Simulation summary

SnSiS$_2$Se$_2$, freestanding sheet / RPBE (remark: doubtful) / conduction band minimum below the vacuum level 5.17 eV
WSe2, sheet / HSE03 / conduction band minimum below the vacuum level 3.58 eV
Ga4Se3S, sheet / GGA-PBE (remark: doubtful) / conduction band minimum below the vacuum level 3.98 eV
HAlO$_2$, freestanding sheet, uniaxial ΔL/L$_0$ = +1.2% along the in-plane direction orthogonal to a shortest lattice vector / r²SCAN+D4 / conduction band minimum below the vacuum level 0.97 eV
SnGe5S3Se3, sheet / GGA-PBE (remark: doubtful: the k-points may have missed a band edge, or a crossing of bands) / conduction band minimum below the vacuum level 3.33 eV
tungsten molybdenum sulfide (WMoS$_4$), freestanding sheet, -1% uniaxial strain along the shortest lattice vector / HSE06@PBE / conduction band minimum below the vacuum level 3.56 eV
chromium trichloride, freestanding sheet, at the lattice parameters of CrBr$_3$ / LDA / conduction band minimum below the vacuum level 5.74 eV
Ga$_3$Tl$_3$Se$_4$Te$_2$, freestanding sheet / HSE06@PBE (remark: doubtful) / conduction band minimum below the vacuum level 4.88 eV
PdPtSe$_2$S$_2$, freestanding sheet, +0.5% uniaxial strain along the shortest lattice vector / PW91 (remark: doubtful) / conduction band minimum below the vacuum level 4.53 eV
Hf4ZrSe10, sheet / LDA / conduction band minimum below the vacuum level 5.29 eV
PtHf$_4$S$_8$TeSe, freestanding sheet, +1.5% equibiaxial in-plane strain / GGA-PBE / conduction band minimum below the vacuum level 5.00 eV
Ga3N3H2, sheet / GGA-PBEsol (remark: doubtful) / conduction band minimum below the vacuum level 1.12 eV